Formula & Symmetry & Case & Functional & Remark & Result \\
\hline
ZnAuAgMgCa & #20 & - & PET-OMAD-S (machine-learned potential) & without LO-TO splitting & highest zone-center phonon frequency 253 cm-1 \\
Al$_2$BP$_3$ & #156 & uniaxial [0001] strain of +1% & WC & - & energy relative to the unstrained cell 1.145 meV/atom; uniaxial stress, positive in tension 2.096 GPa \\
potassium germyl & #160 & - & hybrid DFT (HSE06) & - & mean electron effective mass 0.58 m_e \\
Al$_3$InP$_4$ & #160 & - & DFT (PBEsol) & without LO-TO splitting & highest zone-center phonon frequency 456 cm-1 \\
VMoN & P31m & on the lattice of TiMoN & HISS & - & density of states within about 0.2 eV of the Fermi level 0.490 states/eV per atom \\
Fe6MnPdB4 & Amm2 & - & DFT (r2SCAN) & - & volume 9.6 Å³/atom \\
AgLi$_2$PSe$_3$S & #8 & - & DFT (PBEsol) & - & static dielectric constant 9.2 \\
Al$_2$B$_3$As$_3$Sb$_2$ & #44 & at a pressure of 16 GPa & mBEEF & - & density of states within about 0.2 eV of the Fermi level 0.170 states/eV per atom \\
Ca$_5$SrP$_3$At$_3$ & #8 & - & hybrid DFT (HSE06) & - & calculated smallest direct gap 2.675 eV \\
MoAu4 & R-3m & - & MACE-MPA-0 (machine-learned potential) & - & lowest optical phonon at the zone centre (negative if imaginary) 29.51 cm⁻¹ \\
MgBaSe$_2$ & #59 & - & hybrid DFT (HSE06) & - & calculated band gap 2.86 eV \\
ZnAuPt & #107 & - & DFT (PBEsol) & - & bulk modulus 186 GPa \\
tin(IV) bromide & #215 & at the lattice parameters of SnCl$_4$ & DD-r2SCANH & - & calculated smallest direct gap 4.203 eV \\
GaB2N2P & I-4m2 & - & TM & - & calculated band gap 0.85 eV \\
Zn$_4$CaSeTe$_4$ & #44 & - & DD-RSH-CAM & - & calculated smallest direct gap 2.422 eV \\
Fe$_4$TiZr & #216 & - & AM05 & doubtful & density of states within about 0.2 eV of the Fermi level 1.066 states/eV per atom; spin polarisation near the Fermi level -14.35 %; largest spin moment on one atom 1.680 μB \\
Ti3InO & Cmmm & - & r2SCAN+D3(BJ) & - & formation energy -1.25 eV/atom \\
Al$_3$GaInP$_5$ & #160 & - & PET-MAD-S 1.6 (machine-learned potential) & - & shear modulus (Hill average) 43.46 GPa; Young's modulus (Hill average) 109.5 GPa; elastic constant C11 141.1 GPa; elastic constant C12 47.23 GPa; elastic constant C13 37.71 GPa; elastic constant C33 158.3 GPa \\
chalcopyrite-type CuPN$_2$ & - & -0.8% isotropic strain within the (110) plane & hybrid DFT (HSE06) & - & calculated band gap 3.26 eV \\
Al$_3$Ga$_2$Ta & #115 & at the lattice parameters of HfGa$_2$Al$_3$ & hybrid DFT (HSE06) & - & calculated band gap 0.00 eV \\
SnPd$_2$Ag & #99 & - & r2SCAN-L & - & formation energy -0.17 eV/atom \\
Cu$_2$Pt$_3$ & #166 & at a pressure of 16 GPa & DFT (r2SCAN) & doubtful: the average over energy may be far from the value at the Fermi level itself, and can even change the other way & density of states within about 0.2 eV of the Fermi level 0.721 states/eV per atom \\
Al$_3$PAs$_2$ & #119 & +0.8% isotropic strain within the (110) plane & DFT (r2SCAN) & - & lowest optical phonon at the zone centre (negative if imaginary) 102.0 cm⁻¹; mean lattice thermal conductivity at 300 K 55.52 W/(m K); lattice thermal conductivity across the c axis at 300 K 61.86 W/(m K); mean lattice thermal conductivity at 300 K with a single isotope of each element 55.52 W/(m K) \\
NiMoGe$_2$ & #99 & at the lattice parameters of MoNiCu$_2$ & DFT (r2SCAN) & doubtful: the average over energy may be far from the value at the Fermi level itself, and can even change the other way & density of states within about 0.2 eV of the Fermi level 0.519 states/eV per atom \\
Ga$_2$Fe$_4$VTa & #139 & - & MACE-MPA-0 (machine-learned potential) & - & volume 12.6 Å³/atom \\
InScN$_2$ & #129 & - & hybrid DFT (HSE06) & - & formation energy -0.92 eV/atom \\
PbMnY & #194 & at the lattice parameters of ScMnPb & hybrid DFT (HSE06) & doubtful & lowest optical phonon at the zone centre (negative if imaginary) 59.97 cm⁻¹ \\
L12 GaFe$_3$ & #221 & +2% isotropic strain within the (001) plane & LAK & - & net magnetic moment 1.98 μB/atom \\
Sc$_2$LuN & #166 & - & rev-vdW-DF2 & - & density of states within about 0.2 eV of the Fermi level 1.153 states/eV per atom; mean Fermi velocity 1.684 10⁵ m/s \\
BiAlScLiO$_6$ & #146 & uniaxially strained by +3% along [1$\bar{1}$00], zero transverse strain & DFT (PBEsol) & - & lowest optical phonon at the zone centre (negative if imaginary) 161.6 cm⁻¹ \\
Hf$_2$As & #139 & - & r2SCAN+SOC & - & volume 19.4 Å³/atom \\
SnCuAsTe & #160 & - & DFT (PBEsol) & - & density of states within about 0.2 eV of the Fermi level 0.207 states/eV per atom; mean Fermi velocity 4.835 10⁵ m/s \\